Computed values

When a sheet of HfTa2Te6 (space group C2/m) (1 layer) is calculated with DFT-LDA (remark: doubtful: it includes the strain energy of another functional's geometry), the ΔEf is -0.39 eV atom⁻¹.
We ran GGA-PBEsol on La4BiAs2Te (space group P-1) and found that its ΔEf is -1.44 eV atom⁻¹.